Task: estimate the r²SCAN result for CoAsO4 in C2/m (at 4 GPa).
Answer: computed bandgap energy 1.86 eV

Task: estimate the HSE06+D3(BJ) result for cadmium thorium bromide (CdThBr6) in C2/m.
Answer: B0 20 GPa

Task: estimate the GAM result for CdHgSeTe in R3m (remark: without LO-TO splitting).
Answer: highest phonon wavenumber at q = 0 (without LO–TO splitting) 147 1/cm

Q: What does PET-OMAD-S (machine-learned potential) give for Ga5P2As2Sb in Imm2?
A: The B0 is 65 GPa.

Q: What does GLLB-SC give for thallium cadmium lead bromide (Tl2CdPbBr6) in R3?
A: The hole effective mass (harmonic mean over directions) is 1.055 m₀.

Task: estimate the CHGNet 0.3.0 (machine-learned potential) result for BaSrMgMoO6 in F-43m (at 15 GPa).
Answer: volume per atom 12.1 Å³/atom

Q: What does r²SCAN give for the Ba-Pt-Zn compound Ba2Pt2Zn in Immm?
A: The volume per atom is 26.0 Å³/atom.

Q: What does GGA-PBEsol give for the Ag-Zr-Zn compound AgZrZn2 in Amm2 (remark: without LO-TO splitting)?
A: The highest phonon wavenumber at q = 0 (without LO–TO splitting) is 235 1/cm.

Task: estimate the MACE-MPA-0 (machine-learned potential) result for the Ca-La-Ni compound CaLaNi in I4mm.
Answer: heat of formation -0.13 eV atom⁻¹

Q: What does GGA-PBEsol give for SrCo2GeP in I4mm?
A: The DOS within ~0.2 eV of EF is 0.583 states/eV per atom, the G_VRH is 47.99 GPa, the Young's modulus E in the Hill approximation is 119.9 GPa, the c11 is 187.1 GPa, the c12 is 59.20 GPa and the c13 is 66.52 GPa.

Task: estimate the HSE06+D3(BJ) result for La3H2FCl6 in Cm.
Answer: CBM effective mass 0.99 m₀

Q: What does HSE give for the Ba-Pt-Au compound Ba2PtAu in Amm2 (at 1.5 GPa)?
A: The volume per atom is 30.8 Å³/atom.

Q: What does r²SCAN give for SiC3N4 in Pm?
A: The density is 3.348 g/cc, the average nearest-neighbor distance ⟨dNN⟩ is 1.489 Å, the unit-cell parameter a is 4.139 Å, the b lattice parameter is 2.486 Å, the lattice parameter c is 5.793 Å and the lattice angle β of the conventional cell is 90.31 deg.

Task: estimate the MACE-MPA-0 (machine-learned potential) result for barium strontium sulfide (Ba2SrS3) in P-3m1.
Answer: heat of formation -2.09 eV atom⁻¹

Q: What does r²SCAN give for BaPt2As in I-42d (-2% uniaxial strain along [110])?
A: The computed bandgap energy is 0.00 eV.

Q: What does HSE06+D3(BJ) give for ReWS3Se in P3m1?
A: The c33 is 83.96 GPa, the c44 is 28.88 GPa and the Poisson's ratio (Voigt–Reuss–Hill average) is 0.217.